{"formula": "SrRu₂Ge₂(101) surface", "sg": "I4/mmm, #139", "case": "outermost layer Ge, subsurface Ru", "xc": "DFT-r2SCAN", "mean tensile surface stress (τ11 + τ22)/2 [N/m]": -0.1}
{"formula": "Zr10Al6O", "sg": "P-31m", "case": "(10-10) surface, ending in 2 Al over 2 Zr", "xc": "DFT-r2SCAN", "mean tensile surface stress (τ11 + τ22)/2 [N/m]": 2.6}